Calculated properties

r2SCAN predicts that Mg2Ge2Sb3As (C2) has a ΔH$_{f}$ of -0.18 eV/atom. HSEsol gives a Mn-for-W substitution (MnW) in alpha-tungsten carbide (substitution level 1/18) a density of states N(E) averaged over approximately E$_{F}$ ± 0.4 eV of 0.093 states/eV per atom. HSE06 gives Zr$_{4}$CuAu$_{3}$In$_{4}$ (P-43m) a calculated band gap E$_{g}$ of 0.19 eV. LDA gives the (010) surface of IrCuB (Fdd2) (9.9 Å film) a density of states N(E) averaged over approximately E$_{F}$ ± 0.2 eV of 0.292 states/eV per atom. HSE06+D3(BJ) gives a P-for-S substitution (PS) (site 1 of 4) in HfZr$_{2}$TiS$_{8}$ (P-3m1) (substitution level 1/24) (remark: doubtful: the run may have ended in a false, metastable or unconverged electronic or spin state) a calculated gap between the highest occupied and lowest unoccupied levels of 0.000 eV, a M$_{tot}$ per cell of 0.000 μB and a maximum local spin moment of 0.000 μB. HSE06 gives Sn$_{2}$SbSe$_{4}$ (100) (Fdd2) (d$_{slab}$ = 3.5 Å) a calculated band gap E$_{g}$ of 0.00 eV. HSE06 predicts that a (100) film of BaZnAl3 (about 13 Å thick, with Ga for the outermost Zn) has a vacuum work function of 3.48 eV. HSE06 predicts that Hf$_{3}$N (10-10) (R-3c) (d$_{slab}$ = 8.0 Å) has a calculated band gap E$_{g}$ of 0.00 eV.